Calculated properties

amorphous Si3N4 with 4.3 NH2 and 4.3 NH per nm², surface Si atom (bonded to 4 N; 3.5 Å below the adsorbate-free surface's top heavy atom) beside reacted HfBr4 (split into Br3Hf (on N) and Br (on Si)), coverage 0.86 per nm² by PBEsol ΔSCF on r2SCAN+rVV10 geometries (remark: its lab check passed, but had no case like this; one small patch, and a learned potential made the glass; the surface is metastable, as it has a lower form; other products may be lower) => binding energy E_b of the silicon 2p3/2 level with respect to the vacuum level of the surface without adsorbates (calibrated to one measured line) 105.17 eV, Si 2p3/2 BE shift from the substrate signal 0.07 eV
adsorbate-free Ru (0001) facet, Si atom (in ClSi; bonded to Cl, and to 3 Ru of the surface) of reacted Si2Cl6 (split into ClSi (on Ru), 3 × Cl (on Ru) and Cl2Si (on Ru)), adsorbed at an areal density of 0.99/nm² by r2SCAN ΔSCF on r2SCAN+rVV10 geometries (remark: its lab check passed, but had no case like this; other products may be lower) => Si 2p3/2 XPS peak position on a Fermi-referenced binding-energy scale calibrated with one measured line 99.83 eV